Calculated properties

zeta-niobium pentoxide, interstitial molybdenum atom; r²SCAN with HSE06 band edges (remark: a lower state may be missing; the guest may have taken a host atom's site; an unsure finite-size correction; such peaks were too low in GaN); peak emission energy E_em for hole capture at charge +5 (if radiative) 1.00 eV
non-crystalline In-Zn oxide of metal composition In:Zn = 1:3, Zn atom (neighbours O at 2.02, 2.05, 2.06 and 2.24 Å; H at 1.76 Å; nearest metal Zn at 2.76 Å; 1.76 Å from the defect) at interstitial H (charge 0; as H on metal; nearest metals Zn at 1.7 Å, Zn at 1.8 Å, Zn at 2.5 Å, Zn at 2.8 Å and Zn at 2.8 Å); LAK on r²SCAN geometries (remark: a learned potential made the glass; the structure isn't a minimum in HSE06; this form is never the stable one in HSE06); site-projected s spin magnetisation (PAW sphere) -0.007 electrons; on-site p spin magnetisation within the PAW radius 0.018 electrons; n_d↑ − n_d↓ in the atom's PAW sphere 0.046 electrons
5-layer WSe₂ slab with the stacking sequence AbA-CaC-AbA-CaC-AbA, stacking sequence read from the bottom up, capital letters denote anions; optB86b-vdW (remark: not checked against measurements); valence band maximum with respect to the top-surface vacuum level -5.075 eV; E_C − E_vac,top -3.987 eV
gaseous (tert-butylimido)tris(diethylamido)niobium (Nb(NtBu)(NEt2)3), C atom (bonded to 2 H, N and C; one of 6 alike), single molecule in vacuum; r²SCAN+rVV10; smallest bonded C–H distance 1.09 angstrom; longest C-H bond distance 1.10 angstrom; r(C-N) 1.46 angstrom; d_C-C 1.53 angstrom
NH₂/NH-terminated β-Si₃N₄(0001) (6.0 NH₂/nm², 6.0 NH/nm²), etch step (*N)2SiF2 + HF(g) + iPrOH(g) → (*N)SiF3 + *NH + CH3(CH(CH3)(OH))(g) (HF breaking the Si-N back bond, with iPrOH as the proton's relay; once the site has reacted with 1 HF; the site also has a dative bond to *NH2), computational cell spanning 1.50 nm² in the surface plane; r²SCAN+rVV10; interatomic distance between the newly bonded Si and F atoms in the product 1.69 angstrom; interatomic distance between the newly bonded N and H atoms in the product 1.01 angstrom
monoclinic (P21/c) Hf0.5Zr0.5O2 with Al on 6.25% of the cation sites, compensating vacancies on 1.56% of the O sites and uncompensated vacancies on 1.56% of the O sites, stress-free, one quasi-random Hf15Zr15Al2O62 cell; HSE06 (remark: not checked against measurements); smallest of the three pseudocubic lattice parameters 5.125 angstrom; length of the middle pseudocubic axis 5.149 angstrom; max(a_pc, b_pc, c_pc) 5.300 angstrom
Si₄O₅N₂ layer on the (001) surface of silicon, Si atom (bonded to 1 O at 1.67 Å, 1 N at 1.78 Å and 2 Si at 2.37 to 2.40 Å; 0.7 Å into the Si from the interface) in a stack; HSE06 (remark: one small model of the interface); IAO atomic charge of silicon in the electronic ground state 0.94 e
gaseous Zn(OMe), name: methoxozinc; ωB97M-V//ωB97X-D3(BJ); Zn 4s character of the orbital vacated on vertical ionization 63 %; O 2p character of the orbital vacated on vertical ionization 20 %; proportion of the orbital vacated on vertical ionisation lying outside the occupied shells of the free atoms 11 %; r_rms of the orbital vacated on vertical ionisation 1.8 angstrom
Cl_O in a-Ga₂O₃, at an O site with original Ga–O bond lengths of 1.86, 1.86 and 1.89 Å; HSE06 (relaxed in HSE06) (remark: a learned potential made the glass; not checked against measurements; one site in one model; may include the glass's own relaxation; includes a lasting rearrangement of the glass); (+1/−1) transition level below the conduction band -0.02 eV
bare Mo(110) as against amorphous SiO₂ with 4.1 × 10¹⁴ OH/cm², initial uptake of MoCl5 after the inhibitor imidazole (100 Pa; a layer with a one-molecule gap in each cell wherever it stays), at 10 Pa precursor; transition-state theory on r²SCAN+rVV10 (no better than guessing on published processes) (remark: this method missed its lab check on sticking probabilities; first steps on ideal surfaces, not a film's selectivity; one patch of a glass that a learned potential made; the slab has a lower form; this approach missed its lab check on selectivity; uptake on Mo(110) may be too high; uptake on SiO2 may be too low); orders of magnitude by which uptake on Mo(110) is faster than on SiO₂ at 250 °C 1.0; orders of magnitude by which uptake on Mo(110) is faster than on SiO₂ at 400 °C 1.8; orders of magnitude by which uptake on Mo(110) is faster than on SiO₂ at 550 °C 2.2
molybdenum (space group Im3̄m, #229), [1̄1̄1] shear on (112) at fixed hydrostatic p = 8 GPa, other σ_ij relaxed, σ and ε taken with respect to the unsheared state at p; PBEsol (remark: not checked against measurements); τ_ideal (true shear stress, first peak) 17.5 GPa; engineering shear strain at peak shear stress 17.5 %
stack of monoclinic HfO2(010) between TiN(001) electrodes with 7.5 more O per nm², interface no. 1; HSE06 (remark: one small model of the interface; this method failed its lab check); electron barrier height Φ_B,n at the electrode/oxide interface 2.23 eV
Si(OEt)4 adsorbed on α-cristobalite SiO2(101) with 4.9 single silanols per nm², molecularly adsorbed at 0.61 per nm²; r²SCAN+rVV10; shortest H···O hydrogen-bond distance (surface O-H donor) 1.73 angstrom; largest change in d(C–O) from the free to the adsorbed molecule 0.022 angstrom
free pair of neutral lithium and krypton atoms, lowest state identified, spin-unrestricted SCF; scalar-relativistic r²SCAN; N↑ − N↓ at 0.8 Å separation 1; N↑ − N↓ at 0.9 Å separation 1; N↑ − N↓ at 1 Å separation 1; N↑ − N↓ at 1.1 Å separation 1; N↑ − N↓ at 1.2 Å separation 1; N↑ − N↓ at 1.3 Å separation 1
a 5-layer stack of WS2 in AbA BaB CbC BaB AbA stacking, sites lettered from the bottom, anions in capitals; LDA (remark: not checked against measurements; the LDA lacks long-range dispersion); interlayer binding energy per unit area per interface 12.39 meV/Å^2
aqueous cleavage of the Si-H bond of Si(SiH3)(NH2)(OH)-H (a cluster model of silicon with nitrogen) by OH⁻, plus 3 explicit H2O, etchant conc. 1 M, proceeding associatively; ωB97M-V/SMD//B3LYP-D4 (remark: this method missed its lab check); E_el(reactant complex) − E_el(separated reactants) -73.3 kJ/mol; electronic energy of TS1 (Si–O bond formation and H transfer) relative to the separated reactants -32.6 kJ/mol; E_el(adduct intermediate) − E_el(separated reactants) -65.8 kJ/mol; electronic energy of the second transition state relative to the separated reactants (Si-H breaks and 2 H transfers) -20.0 kJ/mol; ΔE_el(separated reactants → product complex) -133.4 kJ/mol